Computed values

Q: What does MEAM (force field) give for Fe4Mn3 in Fmm2?
A: The bulk modulus B0 is 158 GPa.

Q: What does PBEsol give for Ta4GaC3 in P63/mmc?
A: The bulk modulus B0 is 255 GPa.

Task: estimate the PBEsol result for SrCaRhAgN in Pmmm.
Answer: bulk modulus B0 76 GPa

Task: estimate the r2SCAN result for GeLu2O7Si in Cm.
Answer: bulk modulus B0 149 GPa

Task: estimate the SevenNet-l3i5 (machine-learned potential) result for C5Nb4W2 in C2.
Answer: bulk modulus B0 230 GPa

Q: What does SevenNet-l3i5 (machine-learned potential) give for C4Ta2Ti3 in C2/m?
A: The bulk modulus B0 is 216 GPa.

Task: estimate the MACE-MPA-0 (machine-learned potential) result for LaPd4Ga in Cmmm.
Answer: bulk modulus B0 114 GPa

Q: What does PET-MAD-S 1.6 (machine-learned potential) give for N3TaZr in Pnma?
A: The bulk modulus B0 is 277 GPa.